compound	symmetry	system	method	remark	result
ordered Mg0.4Cd0.2Zn0.4Te	Imm2	-	HLE16	-	me* 0.20 m_0
BiN2F5	Immm	+3.6% shear strain between [010] and [100]	r2SCAN+D3(BJ)	-	computed minimum direct band gap 3.182 eV
CsNaCdO2	C2/m	-	HISS+SOC	-	computed minimum direct band gap 3.227 eV
TaRuNiCu	P-1	-	r2SCAN+rVV10	-	atomic volume 13.1 A^3/atom
ordered LaRuGe0.5Si0.5	P4mm	-	PET-OMAD-S (machine-learned potential)	without LO-TO splitting	highest phonon wavenumber at q = 0 (without LO–TO splitting) 337 cm^-1
CdInGaTe4	I-4	-	DFT-PBEsol	-	mass per unit volume 5.866 g/cm³; ⟨dNN⟩ 2.687 Å; lattice parameter a 6.124 Å; length of lattice vector c 12.19 Å; average Cd-site bond length (4 nearest neighbors) 2.822 Å
Ga2AlSbAs2	C222	-	BEEF-vdW	-	atomic volume 21.4 A^3/atom
ordered Na1.5Li0.5O	P-4m2	-	BLYP	-	atomic volume 13.3 A^3/atom